With DFT (PBEsol), we obtain for Hf3 La4 O14 Zr1 in R-3m (remark: doubtful: it includes the strain energy of another functional's geometry) an enthalpy of mixing ΔH_mix from the Fd-3m end members La2Zr2O7 and La2Hf2O7 of 0.138 meV/atom. Calculations on Hf1 La4 O14 Zr3 in R-3m with DFT (PBEsol) (remark: doubtful: it includes the strain energy of another functional's geometry) yield an enthalpy of mixing ΔH_mix from the Fd-3m end members La2Zr2O7 and La2Hf2O7 of 0.170 meV/atom.